| Compound | Space group | Method | Shear modulus [GPa] | Young's modulus [GPa] | Poisson ratio | Density [g/cm³] | Hydrostatic bulk modulus [GPa] | Universal anisotropy index |
|---|---|---|---|---|---|---|---|---|
| tetragonal Sc4TaRu5 | P4/mmm, no. 123 | r2SCAN | 77.2 | 202 | 0.31 | 8.90 | 172 | 0.46 |